According to rev-vdW-DF2, Al(CH3)2 on the Al-terminated (110) surface of γ-TiAl bearing 7.3 Br atoms per nm² (simulation cell of 1.37 nm² in the surface plane) (remark: the surface itself rearranges; the layer rearranges into a lower form than its reference; the layer has a lower arrangement that the search missed; may include a further rebuilding of the surface) has an Al–C bond distance in the adsorbate of 1.95 Å and a C–H bond distance in the adsorbate of 1.10 Å.